HSE predicts that Ca on Al's site next to Ca on Al's site in alpha-Al2O3 (space group R-3c) (charge -1, spin 1/2, about C1 symmetry, nucleus: Ca with 6 O at 2.05 to 2.40 Å, part of the defect, 2.22 Å from the atom with the most spin) (remark: the isotropic part lacks core polarization) has a principal ⁴³Ca hyperfine value (smallest in size) of 4.33 MHz, a principal ⁴³Ca hyperfine value (middle in size) of 5.32 MHz and a principal ⁴³Ca hyperfine value (largest in size) of 5.47 MHz. HSE gives Ca on Al's site next to O on N's site in wurtzite AlN (space group P63mc) (charge +1, spin 1/2, about C1 symmetry, nucleus: Ca with 4 N at 2.16 to 2.86 Å and 1 O at 2.20 Å, part of the defect, 2.22 Å from the atom with the most spin) (remark: the isotropic part lacks core polarization) a principal ⁴³Ca hyperfine value (smallest in size) of -17.2 MHz, a principal ⁴³Ca hyperfine value (middle in size) of -17.3 MHz and a principal ⁴³Ca hyperfine value (largest in size) of -39.0 MHz.